First-principles data

According to rev-vdW-DF2, Mo(PF3)2 adsorbed on Mo/Si-terminated tetragonal MoSi2(110) (remark: a ligand is bound by another atom than usual) has a nearest-neighbour Mo_ads–Si_surf distance of 2.37 Å, a shortest bond from adsorbate Mo to surface Mo of 2.46 Å, a nearest-neighbour P_ads–Mo_surf distance of 2.32 Å, a longest fluorine-phosphorus bond length in the adsorbate of 1.67 Å, a molybdenum–fluorine bond length in the adsorbate of 2.47 Å and a molybdenum–phosphorus bond length in the adsorbate of 2.38 Å.